Calculated properties

Task: estimate the r²SCAN result for 4H-SiC (P63mc) with Mg on 2.78% of the C sites (1.3×10²¹ cm⁻³) (periodic array of neutral dopants, site beside 4 Si (quasi-cubic), at the undoped r2SCAN lattice, site symmetry 1, no spin-orbit coupling) (remark: not checked against measurements; another form is close in energy, and other methods may prefer it).
Answer: dopant scattering potential for holes (rms matrix element times cell volume, between states 0.79 Å⁻¹ apart and 0.27 eV from the band edge) 89 eV Å³